DFT results

DFT-r2SCAN gives self-diffusion along the symmetrical Σ9 (221)[1-10] tilt boundary in face-centered cubic aluminum (remark: this method missed its lab check) a V_Al formation energy of 0.52 eV and an E_f(Al_i) of 0.80 eV.